First-principles data

ZrSSe (P63mc) was studied in DFT-PBEsol (remark: doubtful: it includes the strain energy of another functional's geometry), where its relative energy E_rel (reference: P3m1 structure) equals 4.18 meV/atom.